Computed values

Within r2SCAN+D3(BJ), ordered SnS0.25Se1.75 [No. 156] is found to have a volumetric mass density of 5.669 g/cm³, a mean nearest-neighbour distance of 2.690 Å, a cell length a of 3.804 Å, a c-axis length of 24.77 Å and an average distance from the Sn site to its 6 nearest neighbors of 2.694 Å.

Within r²SCAN, LiYSe2 [P4/mmm] is found to have a volumetric mass density of 4.574 g/cm³, a mean nearest-neighbour distance of 2.771 Å, a cell length a of 4.078 Å, a c-axis length of 5.542 Å and an average distance from the Se site to its 6 nearest neighbors of 2.846 Å.

CrMn2Ru [Fm-3m] was studied in r²SCAN, where its volumetric mass density equals 7.608 g/cm³, its mean nearest-neighbour distance equals 2.651 Å, its cell length a equals 6.123 Å and its average distance from the Ru site to its 8 nearest neighbors equals 2.651 Å.

Within r²SCAN, In2SSe2 [No. 12] is found to have a volumetric mass density of 5.447 g/cm³, a mean nearest-neighbour distance of 2.640 Å, a cell length a of 6.713 Å, a unit-cell parameter b of 11.92 Å, a c-axis length of 6.711 Å and a cell angle beta (conventional cell) of 107.6 deg.

Within r²SCAN, Cu2In2Se3S [C2] (at 4 GPa) (remark: doubtful: two programs disagree under PBEsol) is found to have a volumetric mass density of 5.793 g/cm³.

Within HSE06, CsKAgSb [Ama2] is found to have a volumetric mass density of 4.222 g/cm³, a mean nearest-neighbour distance of 3.233 Å, a cell length a of 6.651 Å, a unit-cell parameter b of 8.522 Å, a c-axis length of 11.15 Å and an average distance from K to its 15 nearest neighbors of 4.107 Å.

YZnSi [No. 109] was studied in r²SCAN, where its volumetric mass density equals 5.148 g/cm³, its mean nearest-neighbour distance equals 2.604 Å, its cell length a equals 4.069 Å, its c-axis length equals 14.21 Å and its average distance from the Y site to its 12 nearest neighbors equals 3.115 Å.

CuAu5As2 [No. 139] was studied in r²SCAN, where its volumetric mass density equals 8.823 g/cm³, its mean nearest-neighbour distance equals 2.381 Å, its cell length a equals 6.915 Å, its c-axis length equals 9.433 Å, its average distance from Cu to its 2 nearest neighbors equals 2.273 Å and its average distance from Au to its 2 nearest neighbors equals 2.446 Å.

ZrRu4Si3 [No. 123] was studied in r²SCAN, where its volumetric mass density equals 8.907 g/cm³, its mean nearest-neighbour distance equals 2.566 Å, its cell length a equals 4.215 Å, its c-axis length equals 6.083 Å and its average distance from the Si site to its 8 nearest neighbors equals 2.578 Å.

chromium monocarbide [No. 225] was studied in r²SCAN, where its volumetric mass density equals 6.000 g/cm³, its mean nearest-neighbour distance equals 2.069 Å, its cell length a equals 4.138 Å and its average distance from the Cr site to its 6 nearest neighbors equals 2.069 Å. In the lab, it shows a = 4.03 Å (NaCl type).

ordered MgTe0.5S0.5 [No. 6] was studied in r²SCAN, where its volumetric mass density equals 3.120 g/cm³, its mean nearest-neighbour distance equals 2.548 Å, its cell length a equals 7.411 Å, its unit-cell parameter b equals 4.308 Å, its c-axis length equals 10.70 Å and its cell angle beta (conventional cell) equals 103.3 deg.

AsSe3S2F [P1] was studied in rVV10, where its volumetric mass density equals 3.778 g/cm³, its mean nearest-neighbour distance equals 2.146 Å, its cell length a equals 4.223 Å, its unit-cell parameter b equals 4.915 Å, its c-axis length equals 8.839 Å and its mean nearest-neighbour (NN) separation for sulfur equals 2.258 Å.

half-Heusler TiPtGe (+1.5% (110) biaxial strain) was studied in r²SCAN, where its volumetric mass density equals 9.799 g/cm³, its mean nearest-neighbour distance equals 2.577 Å, its distance from platinum to the closest atom in its first coordination shell equals 2.577 Å, its longest Pt–neighbour distance in the first coordination sphere equals 2.604 Å and its lattice strain perpendicular to the (110) planes equals -1.286 %.

Within r²SCAN, MgCdZnTeSe2 [Pm] is found to have a volumetric mass density of 4.818 g/cm³, a mean nearest-neighbour distance of 2.573 Å, a cell length a of 7.422 Å, a unit-cell parameter b of 4.291 Å, a c-axis length of 10.84 Å and a cell angle beta (conventional cell) of 103.2 deg.

ordered CuInS0.5Te0.5Se [No. 5] was studied in r²SCAN, where its volumetric mass density equals 5.602 g/cm³, its mean nearest-neighbour distance equals 2.418 Å, its cell length a equals 13.09 Å, its unit-cell parameter b equals 5.848 Å, its c-axis length equals 5.831 Å and its cell angle beta (conventional cell) equals 116.4 deg.

InAl7N5As2P [No. 6] was studied in r²SCAN, where its volumetric mass density equals 3.904 g/cm³, its mean nearest-neighbour distance equals 2.023 Å, its cell length a equals 6.017 Å, its unit-cell parameter b equals 3.481 Å, its c-axis length equals 11.26 Å and its cell angle beta (conventional cell) equals 90.81 deg.